Computed values

- am-SiO₂ with a surface OH concentration of 4.1 per nm², C atom (in C4H10AlO; bonded to H, O and 2 C) of the adsorbed product of the step O-H* + AlMe2(OiPr) → O-AlMe(OiPr)* + CH4, surface coverage 0.69 nm⁻²: r2SCAN on r2SCAN+rVV10 geometries (remark: one small patch, and a learned potential made the glass; the surface is metastable, as it has a lower form; the product may have lower forms) C Bader charge (ground state) 0.49 e, Bader charge on C in the core-hole state, including the charge of the hole -0.59 e, extra electrons in the adsorbate's Bader volumes with the core hole relative to the ground state (overestimate of charge transfer) 0.08
- bare Rh(111) surface, band of the antisymmetric C-H stretch of CH3 bonded to Al (2 modes per cell) at the reacting site before the step Cl* + AlMe2* → AlMe2Cl (earlier: AlMe2Cl monomer dissociates at its bond to Cl), in-plane cell area of 1.0 nm²: r2SCAN+rVV10 (remark: such values missed their lab check in r2SCAN+rVV10) harmonic wave number of the lowest-energy mode in the band 3091 cm^-1, harmonic vibrational frequency of the band's highest mode 3102 cm^-1
- InGaZnO₄ (amorphous, quench rate = 3 K/ps), O atom (bonded to 1 In and 2 Ga; to 2 In and 2 Ga without the defect; 3.39 Å from the defect) at interstitial H (charge -1; as a hydroxyl; nearest metals Ga at 2.4 Å, Zn at 2.4 Å, In at 2.5 Å, In at 2.8 Å and Ga at 3.3 Å): HSE06 on r2SCAN geometries (remark: such values missed their lab check; a learned potential made the glass; it may ionize in a larger cell; metals trap two of the electrons, and in HSE06 such forms are almost never as stable as charge +1; includes a lasting rearrangement of the glass) ¹⁷O quadrupolar coupling constant C_Q 5.41 MHz
- reaction TiCpCl3* → TiCpCl2* + Cl* on Al-terminated γ-TiAl(110) precovered with 7.3 CH3 per nm², in-plane cell area 1.37 nm²: harmonic transition-state theory on optB88-vdW//rev-vdW-DF2 (remark: the same calculation in rev-vdW-DF2 missed its lab check on clean surfaces' barriers; the surface itself rearranges; the layer rearranges into a lower form than its reference; counts from the reactant's rearranged layer; may be too fast, as any rise to the separated fragments isn't counted) log10(kf/s⁻¹) at 200 °C -0.6, log10(kf/s⁻¹) at 300 °C 1.5, log10(kf/s⁻¹) at 400 °C 3.1
- a-InGaZnO (In:Ga:Zn = 5:1:3), O atom (bonded to 2 In and 2 Zn; 3.47 Å from the defect) at an O vacancy holding one H (charge -1; as H on metal; the missing O was bonded to 2 In and 2 Zn; nearest metals Zn at 1.7 Å, Zn at 2.0 Å, In at 2.3 Å, In at 2.4 Å and Ga at 3.5 Å): r2SCAN meta-GGA (remark: such values missed their lab check; a learned potential made the glass; it may ionize in a larger cell; metals trap two of the electrons, and in HSE06 such forms are almost never as stable as charge +1) ¹⁷O quadrupolar coupling constant C_Q 2.44 MHz, η (EFG) 0.89
- amorphous Ga-Zn-O with Ga:Zn = 1:2, Zn atom (bonded to 3 O and 1 H; to 4 O without the defect; 1.71 Å from the defect) at an O vacancy holding one H (charge +1; as H on metal; the missing O was bonded to 4 Zn; nearest metals Zn at 1.7 Å, Zn at 1.9 Å, Zn at 2.1 Å, Zn at 2.4 Å and Zn at 3.4 Å): r2SCAN meta-GGA (remark: not checked against measurements; a learned potential made the glass; without the cell's charged background, about 0.2 eV higher per unit of positive charge; with the core hole its sign may differ) initial-state Zn 1s core-level shift (CLS) from the mean Zn binding energy in the defect-free film 0.56 eV, initial-state ΔBE(Zn 1s) vs. the same atom without the defect 0.66 eV
- monoclinic ZrO2 in P21/c, C on O's site next to Si on Zr's site, charge +3, spin 1/2, on the O site with 3 Zr at a mean 2.09 Å, about C1 symmetry, nucleus: Zr with 6 O at 2.02 to 2.26 Å and 1 C at 2.73 Å, 2.73 Å from the atom with the most spin: HSE06 hybrid DFT (remark: the isotropic part is numerically unsure by about 3 MHz; the isotropic part lacks core polarization) smallest-magnitude principal value of the ⁹¹Zr hyperfine tensor 3.98 MHz, A(⁹¹Zr) principal value (middle in magnitude) 18.5 MHz, zirconium-91 principal hyperfine coupling (largest in magnitude) 22.2 MHz
- amorphous Ga-Zn oxide (Ga:Zn = 1:1), O atom (bonded to 2 Ga and 1 Zn; 2.87 Å from the defect) at interstitial H (charge -1; as H on metal; nearest metals Zn at 1.6 Å, Zn at 1.7 Å, Ga at 3.2 Å, Ga at 3.2 Å and Ga at 3.5 Å): HSE06 on r2SCAN geometries (remark: such values missed their lab check; a learned potential made the glass; usually not the lowest form at this charge; includes a lasting rearrangement of the glass) ¹⁷O quadrupolar coupling constant C_Q 5.19 MHz
- ordered Hf₀.₅Zr₀.₅O₂ in Pc, #7, complex of an Al substitutional on Hf and an Y substitutional on Hf, polar orthorhombic phase, Hf and Zr in alternate (001) planes, charge -1, spin 1/2, about C1 symmetry, nucleus: Al with 6 O at 1.90 to 2.01 Å, part of the defect, 1.9 Å from the atom with the most spin: DD-PBE0 on HSE06 geometries (remark: this charge is never the stable one) ²⁷Al CQ -4.13 MHz, N↑ − N↓ in the atom's Voronoi cell -0.010 electrons
- zircon-type HfSiO₄, complex of a F substitutional on O and Si on the Hf site, charge 0, spin 1/2, about C1 symmetry, nucleus: F with 1 Si at 1.62 Å and 1 Hf at 2.43 Å, part of the defect, 2.78 Å from the atom with the most spin: HSE06 hybrid DFT (remark: in a test radical the isotropic part was over 25% off the all-electron value) isotropic part of the fluorine-19 hyperfine coupling 243 MHz, ¹⁹F axial hyperfine parameter (A∥ − a_iso)/2 20.3 MHz
- SiO₂/Si₀.₇₅Ge₀.₂₅(001) strained to Si, O atom (bonded to 2 Si at 1.64 to 1.66 Å with an angle of 161°; 2.6 Å from the defect's centre; 2.9 Å into the amorphous SiO2 from the interface) at an O vacancy (charge 0; 2.2 Å into the amorphous SiO2 from the interface) in a stack: HSE06 ΔSCF (remark: atoms' shifts narrowly missed their lab check; one small model of the interface; the alloy is an ordered stand-in) ΔBE (O 1s, same atom, with defect minus without) -0.31 eV
- fluorine-passivated Si(100)-2×1 surface with a single F on every dimer atom, C atom (in C5H2F6O2; bonded to O and 2 C) of reacted hexafluoroacetylacetone (enol) (inserted into a surface Si-Si bond), surface coverage 0.85 nm⁻²: r2SCAN on r2SCAN+rVV10 geometries (remark: other products may be lower) C Bader charge (ground state) 0.54 e, Bader charge on C in the core-hole state, including the charge of the hole -0.49 e, extra electrons in the adsorbate's Bader volumes with the core hole relative to the ground state (overestimate of charge transfer) 0.21